Q: What does PBEsol on r2SCAN+rVV10 geometries give for an isolated slab with 6 metal-atom layers built from bulk P21/c Hf0.5Zr0.5O2 in the (111) orientation (Hf and Zr in alternate planes, bare, doped with 1 Ge for Hf per 49 Å² cell, dopants in the middle layers) (remark: not checked against measurements)?
A: The Ge solution energy with rutile GeO2 as reactant and monoclinic HfO2 as product is 1.031 eV per Ge and the unsigned change in vacuum-level step relative to the undoped film is 0.19 eV.

Task: estimate the LDA on r2SCAN+rVV10 geometries result for a free-standing (111) film of 6 cation layers cut from polar orthorhombic (Pca21) ZrO2 (polar axis c, with 1 × (OH⁻ added on the positive face and H⁺ added on the negative face), doped with 1 Ge for Zr per 46 Å² cell, dopants in the middle layers) (remark: not checked against measurements).
Answer: Ge solution energy with rutile GeO2 as reactant and monoclinic ZrO2 as product 1.140 eV per Ge